We ran LAK with a full core hole on r2SCAN geometries on an O atom (neighbours Zn at 1.92 Å (which has 4 O), Zn at 1.94 Å (4 O), In at 2.01 Å (4 O); 3.12 Å from the defect) at an O vacancy (charge +2; the missing O was bonded to 3 In; nearest metals In at 2.5 Å, In at 2.5 Å, In at 2.5 Å, In at 3.3 Å and Zn at 3.4 Å) in amorphous In-Ga-Zn-O (In:Ga:Zn = 2:1:2) (broadened by 1 eV, energy scale aligned to the experimental peak of ZnO) (remark: not checked against measurements; a learned potential made the glass; includes a lasting rearrangement of the glass) and found that its O K-edge absorption cross section at the 1st of 3 peaks is 0.33 Mb, its cross section at the 2nd of 3 maxima in the O K-edge NEXAFS is 0.87 Mb and its O K-edge XANES intensity at the top of peak 3 of 3 (as a cross section) is 0.38 Mb.